B3LYP-D4/C-PCM with 12 explicit outer waters gives the aqueous [Hf(C9H6NO)(OH)3(H2O)] complex (octahedral, singlet, ligand bound by 1 phenolic O and 1 ring N; ligand, in any protonation state: 8-hydroxyquinolinate) a ⟨r(Hf–O_phenolic)⟩ of 2.132 Å, a Hf–N(ligand ring) bond length (mean) of 2.381 Å, an average Hf–OH bond length of 2.037 Å, a mean bond length ⟨Hf–Ow⟩ of 2.264 Å, a H-bond count with outer waters (solute as donor) of 5 and a number of hydrogen bonds accepted from outer-sphere water molecules of 6.